Simulation summary

With RPBE, we obtain for a single Mo adatom on W(110)-(2×1)-O with 0.5 ML of O in threefold hollow sites (remark: the same calculation in r2SCAN+rVV10 missed its lab check on barriers; a lower route may have been missed; the adatom is metastable, as it's lower once it enters or rearranges the surface; it may sink or react before it hops) a lowest hopping diffusion barrier of 1.192 eV.

Calculations on a single Ru adatom on a (1×1) Ir bilayer on Ru(0001) with RPBE (remark: not checked against measurements; functionals disagree on its spin; the added element's arrangement is assumed) yield a lowest hopping diffusion barrier of 0.360 eV.

Calculations on a lone molybdenum adatom on a pseudomorphic Co monolayer film on Cu(100) with PBEsol (remark: not checked against measurements; the adatom is metastable, as it's lower once it enters or rearranges the surface; the added element's arrangement is assumed) yield a lowest hopping diffusion barrier of 0.893 eV and an energy barrier for the exchange mechanism with a surface atom of 0.495 eV.

Calculations on a single Nb adatom on a monolayer of Nb adopting the in-plane lattice of Mo(110) with PBEsol (remark: not checked against measurements; the added element's arrangement is assumed) yield a lowest hopping diffusion barrier of 0.243 eV.

Calculations on a lone ruthenium adatom on a pseudomorphic Ni monolayer film on Co(0001) with r2SCAN+rVV10 (remark: not checked against measurements; the added element's arrangement is assumed) yield a lowest hopping diffusion barrier of 0.122 eV.

With HSE06//r2SCAN+rVV10, we obtain for one Cu adatom on Si(111):Cl (one Cl on each surface Si) (remark: the same calculation in r2SCAN+rVV10 missed its lab check on barriers; the program warned about an electronic state; may depend on the cell and k-mesh) a lowest hopping diffusion barrier of 0.154 eV.